DFT results

Formula, Symmetry, Functional, Theoretical direct band gap [eV]
Y3Sn6N11, P4bm, HSE06@PBE, 1.997
trigonal ordered ZnS₀.₇₅Se₀.₂₅, P3m1, PBEsol, 1.550